When the (10-10) surface of Mg5Cu [P-62m] (4.6 Å film) is calculated with PBEsol (remark: doubtful), the density of states N(E) averaged over approximately E$_{F}$ ± 0.2 eV is 0.505 states/eV per atom.
When Fe$_{2}$Zr$_{3}$Si$_{4}$(010) surface [C2/m, No. 12] (7.8 Å thick) is calculated with LDA, the density of states N(E) averaged over approximately E$_{F}$ ± 0.2 eV is 0.749 states/eV per atom, the electron spin polarization in an energy window around E$_{F}$ is -17.13 % and the max. atomic spin moment m$_{s}$ is 2.236 μB.